| formula | space group | functional | result |
|---|---|---|---|
| Cs2PoBr4Cl2 | I4/mmm | r²SCAN+rVV10 | quadrupole coupling size (Cl) 28.1 MHz; highest NQR line (Cl) 14.1 MHz |
| Co2NiZn | P4mm | r2SCAN meta-GGA | quadrupole coupling size (Zn) 5.39 MHz; highest NQR line (Zn) 1.62 MHz |
| La3CuSiS7 | P63 | r2SCAN meta-GGA | quadrupole coupling size (Cu) 42.1 MHz; highest NQR line (Cu) 21.0 MHz; field gradient Vzz (Si) -0.88 ×10²¹ V/m²; field gradient's asymmetry (Si) 0.00 |
| BaZnOSe | P3m1 | r2SCAN meta-GGA | quadrupole coupling size (Zn) 21.4 MHz; highest NQR line (Zn) 6.42 MHz; field gradient Vzz (O) 6.39 ×10²¹ V/m²; field gradient's asymmetry (O) 0.00; quadrupole coupling size (O) 3.96 MHz; highest NQR line (O) 1.19 MHz |
| Y2AgGa2 | P4/mbm | r2SCAN meta-GGA | quadrupole coupling size (Ga) 35.9 MHz; highest NQR line (Ga) 18.3 MHz |
| RbCaGaF6 | Imma | r2SCAN meta-GGA | quadrupole coupling size (Ca) 4.78 MHz; highest NQR line (Ca) 0.924 MHz; field gradient Vzz (Ga) 7.27 ×10²¹ V/m²; field gradient's asymmetry (Ga) 0.02; quadrupole coupling size (Ga) 30.1 MHz; highest NQR line (Ga) 15.0 MHz |
| BaCaAu2 | Amm2 | r2SCAN meta-GGA | quadrupole coupling size (Ca) 1.13 MHz; highest NQR line (Ca) 0.241 MHz |
| TiMn2As4 | C2/m | r2SCAN meta-GGA | quadrupole coupling size (Mn) 21.1 MHz; highest NQR line (Mn) 6.29 MHz |